compound  symmetry  method  result
Fe7Co  Im-3m  r²SCAN  ρ<sub>calc</sub> 8.09 g/cm^3; decomposition energy ΔE<sub>d</sub> (compound minus competing phases) 8 meV/atom; cohesive energy E<sub>c</sub> 4.73 eV per atom; electronic DOS g(E<sub>F</sub>) 0.74 per eV per atom
SrMg<sub>3</sub>Cr<sub>8</sub>F<sub>48</sub>  P-1, No. 2  r2SCAN+U+rVV10  ρ<sub>calc</sub> 3.33 g/cm^3; decomposition energy ΔE<sub>d</sub> (compound minus competing phases) 13 meV/atom